{"compound": "ScInGa2O6", "space_group": "R3", "method": "hybrid DFT (HSE06)", "calculated VBM–CBM gap [eV]": 4.16}
{"compound": "Pt2Te3", "space_group": "R-3m", "system": "+3.6% uniaxial strain parallel to [0001]", "method": "PBE+D3(BJ)", "calculated VBM–CBM gap [eV]": 0.00}